PET-OMAD-S (machine-learned potential) run on RbNa4I5 in C2/m finished: atomic volume = 35.8 Å3/atom
PET-OMat-S (machine-learned potential) run on HfCu2Al in P63/mmc finished: atomic volume = 15.2 Å3/atom